| Formula | Space group | Case | Method | Remark | Result |
|---|---|---|---|---|---|
| Si | - | complex of a substitutional Sb dopant and a vacancy, charge 0, spin 1/2, about Cs symmetry, nucleus: Si with 4 Si at 2.36 Å, 3.83 Å from the atom with the most spin | HSE06 hybrid DFT | the ground state is unsure | Voronoi spin population of the atom 0.038 electrons; integrated s spin density inside the atomic PAW sphere 0.003 electrons; local p-channel spin population (PAW-sphere projection) 0.014 electrons; N_d↑ − N_d↓ in the atom's PAW sphere 0.001 electrons |
| 4H-SiC | P63mc | complex of O substituting for C and a Si monovacancy, 4H polytype, charge 0, spin 1, on the hexagonal site of C and the quasi-cubic site of Si, about Cs symmetry, nucleus: Si with 4 C at 1.82 to 1.90 Å, 1.82 Å from the atom with the most spin, mean of 2 alike, the lower in isotropic coupling's size of 2 such | r²SCAN on HSE06 geometries | - | Voronoi spin population of the atom 0.005 electrons |
| alpha-quartz SiO2 | P3221 | P on Si's site next to interstitial F, charge +1, spin 1/2, about C1 symmetry, nucleus: Si with 4 O at 1.59 to 1.68 Å, 1.68 Å from the atom with the most spin | PBEsol on HSE06 geometries | HSE06, which gave the structure, may spread the hole too far | Voronoi spin population of the atom -0.001 electrons |
| monoclinic HfO2 | P21/c | complex of F substituting for O and N substituting for O, charge +1, spin 1/2, on the O site with 3 Hf at a mean 2.08 Å and the O site with 3 Hf at a mean 2.08 Å, about C1 symmetry, nucleus: Hf with 6 O at 2.03 to 2.24 Å and 1 N at 2.18 Å, 2.18 Å from the atom with the most spin | PBEsol on HSE06 geometries | this charge is never the stable one | Voronoi spin population of the atom -0.006 electrons |
| β-Si3N4 | - | complex of Mg substituting for Si and O substituting for N, charge +1, spin 1, on the N site with 3 Si at a mean 1.74 Å, about C1 symmetry, nucleus: Si with 4 N at 1.71 to 1.74 Å, 4.12 Å from the atom with the most spin | r²SCAN on HSE06 geometries | - | Voronoi spin population of the atom -0.004 electrons |